Computed values

## amorphous SiO2 with 1.4 free OH per nm², etch step (*O)3SiF + H2O(g) → (*O)2SiF(OH) + *OH (H2O breaking the Si-O back bond), at the Si that starts bonded to F at 1.58, O at 1.62, O at 1.64 and O at 1.66 Å, whose 1.66 Å bond breaks, 1.45 nm² cell
r²SCAN+rVV10 results
remark: one patch of a glass that a learned potential made; one site of one small amorphous model; the surface is metastable, as it has a lower form; charges from the smooth valence density
AIM atomic charge of the reacting Si at the TS geometry: 3.25 e
AIM atomic charge of the reacting H at the TS geometry: 0.69 e

## a-Si$_{3}$N$_{4}$ slab terminated by NH$_{2}$ (4.3 nm⁻²) and NH (4.3 nm⁻²), reaction [C2F3O2]* + HfCl4 → Cl* + [C2F3O2]HfCl3 at a full inhibitor layer of CF3COOH (bound by CF3COOH + NH2* → C2O2F3* + NH3; 3.4 per nm²), less one molecule per cell,, 1.16 nm² supercell
r²SCAN+rVV10 results
remark: one patch of a glass that a learned potential made; the slab has a lower form
QTAIM charge of the reacting Si atom at the transition state: 3.05 e
QTAIM charge of the reacting O atom at the transition state: -1.31 e
QTAIM charge of the reacting Hf atom at the transition state: 2.49 e
QTAIM charge of the reacting Cl atom at the transition state: -0.68 e